DD-RSH-CAM predicts that a Li atom occupying a Cd lattice site in orthorhombic CdBeS2 [Pna21] (remark: further charges may be stable) has a transition level above valence band (+1/-1) of 0.64 eV and a transition level below conduction band (+1/-1) of 3.51 eV. DD-RSH-CAM predicts that the O self-interstitial in α-cristobalite GeO2 [P41212] has a transition level above valence band (+2/+1) of 2.41 eV, a transition level below conduction band (+2/+1) of 5.78 eV, a transition level above valence band (+1/0) of 3.52 eV, a transition level below conduction band (+1/0) of 4.67 eV, a transition level above valence band (0/-1) of 5.54 eV and a transition level below conduction band (0/-1) of 2.65 eV. DFT (r2SCAN) predicts that a neutral vacant Ta site in orthorhombic TaW3 [Immm] (tantalum-rich environment) (remark: ends as W on Ta's site beside a vacancy of W) has a defect formation energy of 4.42 eV. r²SCAN+U gives a neutral O vacancy in LaNiO2 [P4/mmm] (O-rich) a defect formation energy of 5.40 eV.